Calculated properties

DFT (PBEsol) run on MgNiH2 (space group P4/mmm), neutral vacancy on the H sublattice, +1% biaxial epitaxial strain on (001) (ordered-phase indexing), 32-atom simulation cell finished: mean outward relaxation of the nearest neighbours around the defect = -0.007 Å, maximum displacement of a host atom from its unrelaxed position = 0.088 Å
DFT (PBEsol) run on GaAl5As6 (space group Pmm2), neutral vacancy on the Al sublattice (site 2 of 3), 24 atoms per supercell finished: mean outward relaxation of the nearest neighbours around the defect = -0.247 Å, maximum displacement of a host atom from its unrelaxed position = 0.354 Å
DFT (PBE) run on CdZn2Te3 (space group Cm), neutral vacancy on the Cd sublattice (site 1 of 2), 36 atoms per supercell finished: mean outward relaxation of the nearest neighbours around the defect = -0.281 Å, maximum displacement of a host atom from its unrelaxed position = 0.338 Å
DFT (PBEsol) run on NbFeSb half-Heusler, neutral vacancy on the Fe sublattice, 24 atoms per supercell finished: mean outward relaxation of the nearest neighbours around the defect = -0.050 Å, maximum displacement of a host atom from its unrelaxed position = 0.093 Å
DFT (r2SCAN) run on ordered Sn0.125Ge0.625Si0.25 (space group P3m1), neutral vacancy on the Ge sublattice (next to 4 Si), 32 atoms per supercell finished: mean outward relaxation of the nearest neighbours around the defect = -0.615 Å, maximum displacement of a host atom from its unrelaxed position = 2.131 Å
DFT (PBEsol) run on In2AlNP2 (space group P3m1), neutral P-on-N antisite, 24-atom cell finished: mean outward relaxation of the nearest neighbours around the defect = 0.244 Å, maximum displacement of a host atom from its unrelaxed position = 0.375 Å
DFT (PBE) run on Li3SbTe4 (space group P-43m), neutral antisite Te on the Sb sublattice, 32 atoms per supercell finished: mean outward relaxation of the nearest neighbours around the defect = 0.073 Å, maximum displacement of a host atom from its unrelaxed position = 0.073 Å
DFT (PBEsol) run on ZrNb2 (space group Fd-3m), neutral antisite Zr on the Nb sublattice, 24 atoms per supercell finished: mean outward relaxation of the nearest neighbours around the defect = 0.060 Å, maximum displacement of a host atom from its unrelaxed position = 0.069 Å
DFT (LDA) run on Ti4NbReIr2 (space group R-3m), neutral vacancy on the Ti sublattice (14-fold site), 32 atoms per supercell finished: mean outward relaxation of the nearest neighbours around the defect = -0.181 Å, maximum displacement of a host atom from its unrelaxed position = 2.539 Å
DFT (PBE) run on ordered In0.25Ga0.75P0.75As0.25 (space group P3m1), neutral antisite Ga on the As sublattice, 32 atoms per supercell finished: mean outward relaxation of the nearest neighbours around the defect = 0.016 Å, maximum displacement of a host atom from its unrelaxed position = 0.067 Å
DFT (PBEsol) run on stannite Cu2HgGeS4 (space group I-42m), neutral S vacancy, under +1.5% of biaxial strain in the (001) plane, 32-atom cell finished: mean outward relaxation of the nearest neighbours around the defect = -0.232 Å, maximum displacement of a host atom from its unrelaxed position = 1.601 Å
DFT (PBE) run on YNbC2 (space group R-3m), neutral vacancy on the C sublattice, 28 atoms per supercell finished: mean outward relaxation of the nearest neighbours around the defect = 0.112 Å, maximum displacement of a host atom from its unrelaxed position = 0.200 Å
DFT (r2SCAN) run on ZnAl2O4 spinel, neutral antisite Al on the Zn sublattice, 28 atoms per supercell finished: mean outward relaxation of the nearest neighbours around the defect = -0.132 Å, maximum displacement of a host atom from its unrelaxed position = 0.137 Å
DFT (PBEsol) run on PtNiCuAl2 (space group P3m1), neutral vacancy on the Al sublattice (next to 3 Al, 3 Cu, 2 Ni and 3 Pt), 30 atoms per supercell finished: mean outward relaxation of the nearest neighbours around the defect = -0.032 Å, maximum displacement of a host atom from its unrelaxed position = 0.143 Å
PBE+D3(BJ) run on 2H-WSSe (space group P63mc), neutral antisite S on the W sublattice, 24 atoms per supercell finished: mean outward relaxation of the nearest neighbours around the defect = 0.081 Å, maximum displacement of a host atom from its unrelaxed position = 0.141 Å
DFT (PBE) run on ZrTiVN3 (space group P3m1), neutral antisite Zr on the vanadium sublattice, 24 atoms per supercell finished: mean outward relaxation of the nearest neighbours around the defect = 0.070 Å, maximum displacement of a host atom from its unrelaxed position = 0.075 Å